GeLiSb (space group F-43m) by r2SCAN → ρ 5.36 g/cm^3, formation energy with respect to competing phases 267 meV/atom, cohesive energy of the solid 2.73 eV per atom, density of states at the Fermi level 0.13 per eV per atom
K2O (space group P4_2/mnm) by r2SCAN → ρ 2.03 g/cm^3, formation energy with respect to competing phases 73 meV/atom, cohesive energy of the solid 2.61 eV per atom [expt.: K2O (Fm-3m): cohesive energy 188.8 kcal/mol, or 2.729 eV per atom (experimental atomization energy per formula unit); K2O (phase not stated): density 2.32 g/cm³ (293 K, cubic)]
C3Y2 (space group I-43d) by r2SCAN → ρ 5.07 g/cm^3, formation energy with respect to competing phases 70 meV/atom, cohesive energy of the solid 6.61 eV per atom, density of states at the Fermi level 0.24 per eV per atom [expt.: density 5.09 g/cm³ (Pu2C3 type, X-ray density; prepared at 70 kbar, 1300 C, X-ray diffraction)]
B2LuO6Y (space group P-1) by r2SCAN → ρ 5.94 g/cm^3, formation energy with respect to competing phases 0 meV/atom, cohesive energy of the solid 7.14 eV per atom
HfRhGa (space group P-62m) by r2SCAN → ρ 11.73 g/cm^3, formation energy with respect to competing phases -18 meV/atom, cohesive energy of the solid 5.75 eV per atom, density of states at the Fermi level 0.60 per eV per atom
NaCu2NbS4 (space group Ama2) by r2SCAN → ρ 3.22 g/cm^3, formation energy with respect to competing phases 24 meV/atom, cohesive energy of the solid 4.28 eV per atom
SbSrY (space group I4/mmm) by r2SCAN+rVV10 → ρ 4.99 g/cm^3, formation energy with respect to competing phases 29 meV/atom, cohesive energy of the solid 4.05 eV per atom, density of states at the Fermi level 0.59 per eV per atom
I2O15Sb2Te (space group R3c) by r2SCAN+rVV10 → ρ 6.28 g/cm^3, formation energy with respect to competing phases 32 meV/atom, cohesive energy of the solid 3.49 eV per atom
purple plague (Al2Au) (space group Fm-3m) by PBEsol → ρ 7.70 g/cm^3, density of states at the Fermi level 0.30 per eV per atom [expt.: density 7.5 g/cm³ (C1)]
ScTcZr (space group I4mm) by r2SCAN+rVV10 → ρ 6.54 g/cm^3, formation energy with respect to competing phases 28 meV/atom, cohesive energy of the solid 5.85 eV per atom, density of states at the Fermi level 0.65 per eV per atom
LiRh3 (space group Imm2) by r2SCAN → ρ 9.90 g/cm^3, formation energy with respect to competing phases -51 meV/atom, cohesive energy of the solid 4.60 eV per atom, density of states at the Fermi level 0.80 per eV per atom
ordered Mg1.5Hg0.5Pt (space group P4/mmm) by r2SCAN → ρ 10.73 g/cm^3, formation energy with respect to competing phases 4 meV/atom, cohesive energy of the solid 3.51 eV per atom, density of states at the Fermi level 0.26 per eV per atom
AlO4Ta (space group Cmmm) by r2SCAN → ρ 7.29 g/cm^3, formation energy with respect to competing phases 57 meV/atom, cohesive energy of the solid 6.97 eV per atom [expt.: AlO4Ta (alumotantite, Pbcn): density 7.47 g/cm³]
Ba2O6PbTh (space group R-3) by r2SCAN → ρ 7.90 g/cm^3, formation energy with respect to competing phases 23 meV/atom, cohesive energy of the solid 5.77 eV per atom
Cs2F5OV (space group Imm2) by r2SCAN+rVV10 → ρ 3.30 g/cm^3, formation energy with respect to competing phases 72 meV/atom, cohesive energy of the solid 4.58 eV per atom
K2ZnCH6 (space group Pnma) by r2SCAN → ρ 2.06 g/cm^3, formation energy with respect to competing phases 36 meV/atom, cohesive energy of the solid 2.74 eV per atom